{"formula": "Mg7Ta", "sg": "Fm-3m, cubic", "case": "+3% uniaxial strain parallel to [001]", "xc": "DFT-PBE", "volume [Å³/atom]": 21.2}
{"formula": "Au3Cu", "sg": "Pm-3m, cubic", "case": "uniaxial strain ∥ [001]: +2%, transverse dimensions constant", "xc": "PET-OMAD-S (machine-learned potential)", "remark": "without LO-TO splitting", "maximum zone-center phonon frequency (no LO-TO splitting) [cm⁻¹]": 156}